Simulation summary

At the PBEsol level, a neutral missing Cd atom (v_{Cd}) (site 1 of 3) in CdZnO2 [P3m1, No. 156] (periodic cell with 36 atoms) shows an average outward movement of the atoms coordinating the defect site of 0.040 Å and a displacement d_max of the most displaced host atom of 0.195 Å. According to PBE, a neutral missing Hf atom (v_{Hf}) in HfNbC2 [Pmmn, No. 59] (periodic cell with 32 atoms) has an average outward movement of the atoms coordinating the defect site of 0.064 Å and a displacement d_max of the most displaced host atom of 0.108 Å. At the r²SCAN level, a neutral Te antisite on the Bi site (Te_{Bi}) in Bi2O2Te [I4/mmm, No. 139] (periodic cell with 25 atoms) shows an average outward movement of the atoms coordinating the defect site of -0.133 Å and a displacement d_max of the most displaced host atom of 0.169 Å. According to r²SCAN, a neutral Al vacancy (next to 2 Al, 4 Cu and 6 Ta) in TaCuAl [Amm2] (36-atom cell) has an average outward movement of the atoms coordinating the defect site of -0.040 Å and a displacement d_max of the most displaced host atom of 0.151 Å. According to PBE+D3(BJ), a neutral Be vacancy (6-fold site) in Be3CS [P3m1] (under -1.2% of biaxial strain in the (0001) plane (on the ordered crystal's own axes), 35-atom cell) has an average outward movement of the atoms coordinating the defect site of -0.061 Å and a displacement d_max of the most displaced host atom of 1.267 Å. According to PBE, a neutral Te-on-S antisite (site 4 of 4) in CdZn4S4Te [Cm] (30-atom cell) has an average outward movement of the atoms coordinating the defect site of 0.215 Å and a displacement d_max of the most displaced host atom of 0.280 Å. According to PBEsol, a neutral missing Ga atom (v_{Ga}) in BaPtZnGa [R3m, No. 160] (periodic cell with 32 atoms) has an average outward movement of the atoms coordinating the defect site of -0.072 Å and a displacement d_max of the most displaced host atom of 0.239 Å. According to PBE, a neutral missing N atom (v_{N}) (next to 3 Si and 1 Sn) in SnGeSi4N8 [R3m, No. 160] (periodic cell with 28 atoms) has an average outward movement of the atoms coordinating the defect site of -0.011 Å and a displacement d_max of the most displaced host atom of 0.545 Å.